LAK on r2SCAN geometries predicts that an O atom (bonded to 2 In and 2 Zn; 2.61 Å from the defect) at an O vacancy (charge +2; the missing O was bonded to 4 In; nearest metals In at 2.3 Å, In at 2.4 Å, In at 2.4 Å, Zn at 2.8 Å and In at 3.3 Å) in amorphous In-Ga-Zn oxide (In:Ga:Zn = 1:1:2) (remark: such values missed their lab check; a learned potential made the glass; includes a lasting rearrangement of the glass) has a ¹⁷O NMR quadrupolar coupling parameter C_Q of 2.64 MHz.
DFT-r2SCAN predicts that an O atom (bonded to 1 Ga and 2 Zn; 2.92 Å from the defect) at an O vacancy holding one H (charge +1; as H on metal; the missing O was bonded to 2 Ga and 1 Zn; nearest metals Zn at 1.9 Å, Ga at 2.0 Å, Ga at 3.1 Å, Zn at 3.3 Å and Zn at 3.5 Å) in amorphous ternary oxide containing gallium and zinc in a mole ratio of 1 to 1 (remark: such values missed their lab check; a learned potential made the glass) has a ¹⁷O NMR quadrupolar coupling parameter C_Q of 4.05 MHz and a quadrupole asymmetry parameter η of 0.44.
LAK on r2SCAN geometries predicts that an O atom (bonded to 1 Ga and 2 Zn at 1.81 to 1.92 Å) in amorphous Ga-Zn oxide (Ga:Zn = 1:5) (defect-free, quenched sample 4) (remark: such values missed their lab check; a learned potential made the glass) has a ¹⁷O NMR quadrupolar coupling parameter C_Q of -4.20 MHz.
LAK on r2SCAN geometries predicts that an O atom (bonded to 1 In, 1 Ga and 1 Zn; to 2 In and 1 Ga without the defect; 3.60 Å from the defect) at an O vacancy (charge 0; the missing O was bonded to 2 In, 1 Ga and 1 Zn; nearest metals In at 1.8 Å, Zn at 1.9 Å, In at 2.3 Å, Zn at 3.2 Å and Ga at 3.2 Å) in amorphous oxide with a metal composition of In:Ga:Zn = 1:3:2 (remark: such values missed their lab check; a learned potential made the glass; includes a lasting rearrangement of the glass) has a ¹⁷O NMR quadrupolar coupling parameter C_Q of 3.40 MHz.
DFT-r2SCAN gives an O atom (bonded to 1 In, 1 Ga and 2 Zn; 2.83 Å from the defect) at interstitial H (charge -1; as H on metal; nearest metals Zn at 1.7 Å, Zn at 1.8 Å, Ga at 3.1 Å, Zn at 3.1 Å and Ga at 3.2 Å) in amorphous oxide with a metal composition of In:Ga:Zn = 3:2:1 (remark: such values missed their lab check; a learned potential made the glass; usually not the lowest form at this charge) a ¹⁷O NMR quadrupolar coupling parameter C_Q of -4.37 MHz and a quadrupole asymmetry parameter η of 0.34.
r2SCAN with semicore states predicts that an O atom (bonded to 1 In and 3 Zn at 2.03 to 2.21 Å) in amorphous oxide with a metal composition of In:Ga:Zn = 2:1:3 (undefected host, quenched structure no. 5) (remark: such values missed their lab check; a learned potential made the glass) has a ¹⁷O NMR quadrupolar coupling parameter C_Q of -2.95 MHz.
HSE06 on r2SCAN geometries gives an O atom (bonded to 2 In and 1 Ga; 3.38 Å from the defect) at an O vacancy with one H 2.2 Å away (charge -1; as H on metal; the missing O was bonded to 1 In, 1 Ga and 1 Zn; the metals nearest to the vacant site are In at 1.6 Å, Ga at 1.7 Å, Zn at 2.5 Å, Zn at 2.7 Å and Ga at 3.7 Å) in amorphous InGaZnO₄ (remark: such values missed their lab check; a learned potential made the glass; metals trap two of the electrons, and in HSE06 such forms are almost never as stable as charge +1) a ¹⁷O NMR quadrupolar coupling parameter C_Q of 5.97 MHz.
HSE06 on r2SCAN geometries gives an O atom (bonded to 4 In; 3.71 Å from the defect) at interstitial H (charge -1; as a hydroxyl; nearest metals Zn at 2.4 Å, Zn at 2.5 Å, In at 2.7 Å, In at 2.8 Å and In at 3.0 Å) in amorphous ternary oxide containing indium and zinc in a mole ratio of 2 to 1 (remark: such values missed their lab check; a learned potential made the glass; metals trap two of the electrons, and in HSE06 such forms are almost never as stable as charge +1; includes a lasting rearrangement of the glass) a ¹⁷O NMR quadrupolar coupling parameter C_Q of 2.60 MHz.
r2SCAN with semicore states gives an O atom (bonded to 2 In and 2 Zn at 1.94 to 2.41 Å) in amorphous ternary oxide containing indium and zinc in a mole ratio of 1 to 2 (undefected host, quenched structure no. 4) (remark: such values missed their lab check; a learned potential made the glass) a ¹⁷O NMR quadrupolar coupling parameter C_Q of -2.45 MHz.
HSE06 on r2SCAN geometries predicts that an O atom (bonded to 4 In; 3.99 Å from the defect) at an O vacancy holding one H (charge -1; as H on metal; the missing O was bonded to 3 In; nearest metals In at 1.9 Å, In at 2.0 Å, In at 3.4 Å, In at 3.5 Å and Zn at 3.5 Å) in amorphous ternary oxide containing indium and zinc in a mole ratio of 5 to 1 (remark: such values missed their lab check; a learned potential made the glass; it may ionize in a larger cell; metals trap two of the electrons, and in HSE06 such forms are almost never as stable as charge +1) has a ¹⁷O NMR quadrupolar coupling parameter C_Q of 0.83 MHz.
HSE06 on r2SCAN geometries predicts that an O atom (bonded to 2 In and 1 Ga; 3.15 Å from the defect) at interstitial H (charge -1; as H on metal; nearest metals In at 1.8 Å, In at 2.0 Å, Ga at 2.7 Å, Ga at 2.9 Å and Ga at 3.0 Å) in amorphous ternary oxide containing indium and gallium in a mole ratio of 1 to 2 (remark: such values missed their lab check; a learned potential made the glass; usually not the lowest form at this charge) has a ¹⁷O NMR quadrupolar coupling parameter C_Q of 5.32 MHz.
LAK on r2SCAN geometries gives an O atom (bonded to 4 In; 2.95 Å from the defect) at an O vacancy (charge +2; the missing O was bonded to 2 In, 1 Ga and 1 Zn; nearest metals Zn at 2.3 Å, In at 2.5 Å, In at 2.7 Å, Ga at 2.9 Å and In at 3.1 Å) in amorphous oxide with a metal composition of In:Ga:Zn = 3:1:1 (remark: such values missed their lab check; a learned potential made the glass) a ¹⁷O NMR quadrupolar coupling parameter C_Q of 1.82 MHz.
LAK on r2SCAN geometries gives an O atom (bonded to 3 Ga; 2.81 Å from the defect) at interstitial H (charge -1; as a hydroxyl; nearest metals In at 2.4 Å, Ga at 2.6 Å, In at 2.8 Å, Ga at 3.1 Å and Ga at 3.3 Å) in amorphous ternary oxide containing indium and gallium in a mole ratio of 1 to 1 (remark: such values missed their lab check; a learned potential made the glass; metals trap two of the electrons, and in HSE06 such forms are almost never as stable as charge +1) a ¹⁷O NMR quadrupolar coupling parameter C_Q of 3.53 MHz.
LAK on r2SCAN geometries predicts that an O atom (bonded to 1 In and 2 Ga at 1.81 to 2.28 Å) in amorphous ternary oxide containing indium and gallium in a mole ratio of 1 to 5 (undefected host, quenched structure no. 3) (remark: such values missed their lab check; a learned potential made the glass; the sign means little, as η is near 1) has a ¹⁷O NMR quadrupolar coupling parameter C_Q of 5.08 MHz.
r2SCAN with semicore states predicts that an O atom (bonded to 3 In and 1 Zn at 1.98 to 2.27 Å) in amorphous ternary oxide containing indium and zinc in a mole ratio of 1 to 1 (undefected host, quenched structure no. 7) (remark: such values missed their lab check; a learned potential made the glass) has a ¹⁷O NMR quadrupolar coupling parameter C_Q of -2.49 MHz.
HSE06 on r2SCAN geometries gives an O atom (bonded to 1 In, 1 Ga and 1 Zn; to 2 In, 1 Ga and 1 Zn without the defect; 2.86 Å from the defect) at an O vacancy (charge +2; the missing O was bonded to 2 In and 1 Ga; nearest metals In at 2.5 Å, Ga at 2.6 Å, In at 2.6 Å, In at 3.2 Å and In at 3.5 Å) in amorphous oxide with a metal composition of In:Ga:Zn = 4:1:1 (remark: such values missed their lab check; a learned potential made the glass; the sign means little, as η is near 1) a ¹⁷O NMR quadrupolar coupling parameter C_Q of -4.39 MHz.
DFT-r2SCAN gives an O atom (bonded to 2 Ga and 1 Zn; 3.68 Å from the defect) at interstitial H (charge -1; as a hydroxyl; nearest metals Ga at 2.5 Å, Zn at 2.6 Å, Ga at 2.7 Å, Zn at 2.7 Å and Zn at 2.9 Å) in amorphous Ga-Zn oxide (Ga:Zn = 2:1) (remark: such values missed their lab check; a learned potential made the glass; metals trap two of the electrons; includes a lasting rearrangement of the glass; the sign means little, as η is near 1) a ¹⁷O NMR quadrupolar coupling parameter C_Q of 3.46 MHz and a quadrupole asymmetry parameter η of 0.95.
LAK on r2SCAN geometries predicts that an O atom (bonded to 4 In; 2.94 Å from the defect) (the higher in coupling of 2 such) at an O vacancy holding two H (charge 0; as two H on metals; the missing O was bonded to 4 In; nearest metals In at 2.2 Å, In at 2.2 Å, In at 2.2 Å, In at 2.4 Å and In at 3.7 Å) in amorphous In-Ga oxide (In:Ga = 3:1) (remark: such values missed their lab check; a learned potential made the glass) has a ¹⁷O NMR quadrupolar coupling parameter C_Q of 1.97 MHz.
DFT-r2SCAN predicts that an O atom (bonded to 2 Ga and 1 Zn; 3.38 Å from the defect) at interstitial H (charge +1; as a hydroxyl; nearest metals Ga at 2.3 Å, In at 2.6 Å, In at 2.7 Å, In at 2.9 Å and In at 2.9 Å) in amorphous oxide with a metal composition of In:Ga:Zn = 2:3:1 (remark: such values missed their lab check; a learned potential made the glass) has a ¹⁷O NMR quadrupolar coupling parameter C_Q of 5.44 MHz and a quadrupole asymmetry parameter η of 0.66.
HSE06 on r2SCAN geometries predicts that an O atom (bonded to 2 Ga and 1 Zn; 2.93 Å from the defect) (the lower in coupling of 2 such) at an O vacancy with one H 2.4 Å away (charge -1; as H on metal; the missing O was bonded to 3 Ga; the metals nearest to the vacant site are Ga at 1.5 Å, Ga at 1.7 Å, Ga at 2.1 Å, Ga at 3.1 Å and Zn at 3.4 Å) in amorphous ternary oxide containing gallium and zinc in a mole ratio of 5 to 1 (remark: such values missed their lab check; a learned potential made the glass; metals trap two of the electrons) has a ¹⁷O NMR quadrupolar coupling parameter C_Q of 4.68 MHz.
LAK on r2SCAN geometries predicts that an O atom (bonded to 3 In and 1 Ga; 2.55 Å from the defect) at an O vacancy holding one H (charge -1; as H on metal; the missing O was bonded to 1 In, 2 Ga and 1 Zn; nearest metals Ga at 1.6 Å, Ga at 1.6 Å, Zn at 2.1 Å, In at 2.1 Å and In at 3.7 Å) in amorphous oxide with a metal composition of In:Ga:Zn = 2:1:1 (remark: such values missed their lab check; a learned potential made the glass; it may ionize in a larger cell; metals trap two of the electrons, and in HSE06 such forms are almost never as stable as charge +1) has a ¹⁷O NMR quadrupolar coupling parameter C_Q of -1.83 MHz.
r2SCAN with semicore states gives an O atom (bonded to 3 Ga at 1.82 to 1.93 Å) (the lower in coupling of 2 such) in amorphous Ga₂O₃ (undefected host, quenched structure no. 7) (remark: such values missed their lab check; a learned potential made the glass) a ¹⁷O NMR quadrupolar coupling parameter C_Q of 3.56 MHz.
LAK on r2SCAN geometries gives an O atom (bonded to 2 Ga and 1 Zn at 1.85 to 2.12 Å) in amorphous oxide with a metal composition of In:Ga:Zn = 1:3:6 (undefected host, quenched structure no. 8) (remark: such values missed their lab check; a learned potential made the glass) a ¹⁷O NMR quadrupolar coupling parameter C_Q of 4.07 MHz.
LAK on r2SCAN geometries gives an O atom (bonded to 1 In and 2 Ga; 3.07 Å from the defect) at an O vacancy holding one H (charge +1; as H on metal; the missing O was bonded to 2 Ga and 1 Zn; nearest metals Ga at 1.7 Å, Ga at 2.2 Å, Zn at 2.7 Å, Ga at 2.9 Å and Ga at 3.5 Å) in amorphous oxide with a metal composition of In:Ga:Zn = 1:4:1 (remark: such values missed their lab check; a learned potential made the glass) a ¹⁷O NMR quadrupolar coupling parameter C_Q of 4.35 MHz.
DFT-r2SCAN gives an O atom (bonded to 1 Ga and 3 Zn; 3.16 Å from the defect) at an O vacancy holding two H (charge 0; as two H on metals; the missing O was bonded to 4 Zn; nearest metals Zn at 1.6 Å, Zn at 1.8 Å, Zn at 2.3 Å, Zn at 2.6 Å and Zn at 3.4 Å) in amorphous Ga-Zn oxide (Ga:Zn = 1:2) (remark: such values missed their lab check; a learned potential made the glass) a ¹⁷O NMR quadrupolar coupling parameter C_Q of 3.28 MHz and a quadrupole asymmetry parameter η of 0.37.
LAK on r2SCAN geometries predicts that an O atom (bonded to 3 In and 1 Zn; 3.77 Å from the defect) at an O vacancy (charge +2; the missing O was bonded to 2 In and 2 Zn; nearest metals In at 2.4 Å, In at 2.5 Å, Zn at 2.5 Å, Zn at 2.9 Å and Zn at 2.9 Å) in amorphous ternary oxide containing indium and zinc in a mole ratio of 1 to 3 (remark: such values missed their lab check; a learned potential made the glass) has a ¹⁷O NMR quadrupolar coupling parameter C_Q of 3.13 MHz.
r2SCAN with semicore states predicts that an O atom (bonded to 3 In at 2.06 to 2.20 Å) in amorphous ternary oxide containing indium and gallium in a mole ratio of 2 to 1 (undefected host, quenched structure no. 4) (remark: such values missed their lab check; a learned potential made the glass) has a ¹⁷O NMR quadrupolar coupling parameter C_Q of 4.51 MHz.
LAK on r2SCAN geometries predicts that an O atom (bonded to 1 In and 2 Zn; 1.67 Å from the defect) at interstitial H (charge +1; as a hydroxyl; nearest metals Zn at 2.5 Å, Ga at 2.5 Å, Zn at 2.5 Å, In at 2.7 Å and In at 2.7 Å) in amorphous oxide with a metal composition of In:Ga:Zn = 2:1:2 (remark: such values missed their lab check; a learned potential made the glass; includes a lasting rearrangement of the glass) has a ¹⁷O NMR quadrupolar coupling parameter C_Q of -2.38 MHz.
LAK on r2SCAN geometries predicts that an O atom (bonded to 3 In and 1 Ga; 3.20 Å from the defect) at an O vacancy holding one H (charge +1; as H on metal; the missing O was bonded to 2 In and 1 Ga; nearest metals In at 1.8 Å, In at 2.2 Å, Ga at 2.8 Å, In at 3.2 Å and In at 3.6 Å) in amorphous In-Ga-Zn oxide (In:Ga:Zn = 10:1:1) (remark: such values missed their lab check; a learned potential made the glass; the sign means little, as η is near 1) has a ¹⁷O NMR quadrupolar coupling parameter C_Q of 4.22 MHz.
HSE06 on r2SCAN geometries gives an O atom (bonded to 2 In and 2 Zn; 3.89 Å from the defect) at an O vacancy holding one H (charge +1; as H on metal; the missing O was bonded to 3 In; nearest metals In at 2.1 Å, In at 2.3 Å, In at 2.5 Å, Zn at 3.4 Å and In at 3.5 Å) in amorphous oxide with a metal composition of In:Ga:Zn = 5:1:6 (remark: such values missed their lab check; a learned potential made the glass) a ¹⁷O NMR quadrupolar coupling parameter C_Q of 6.65 MHz.
HSE06 on r2SCAN geometries gives an O atom (bonded to 3 Ga; 2.66 Å from the defect) at an O vacancy (charge 0; the missing O was bonded to 1 In, 1 Ga and 1 Zn; nearest metals Ga at 1.6 Å, Zn at 1.8 Å, In at 2.5 Å, Zn at 3.2 Å and Ga at 3.3 Å) in amorphous oxide with a metal composition of In:Ga:Zn = 1:2:1 (remark: such values missed their lab check; a learned potential made the glass) a ¹⁷O NMR quadrupolar coupling parameter C_Q of 5.22 MHz.
HSE06 on r2SCAN geometries gives an O atom (bonded to 3 In; to 4 In without the defect; 3.58 Å from the defect) at interstitial H (charge -1; as a hydroxyl; nearest metals In at 2.3 Å, In at 2.7 Å, In at 2.7 Å, In at 2.8 Å and In at 3.1 Å) in amorphous In2O3 (remark: such values missed their lab check; a learned potential made the glass; it may ionize in a larger cell; metals trap two of the electrons, and in HSE06 such forms are almost never as stable as charge +1; includes a lasting rearrangement of the glass; the sign means little, as η is near 1) a ¹⁷O NMR quadrupolar coupling parameter C_Q of 4.81 MHz.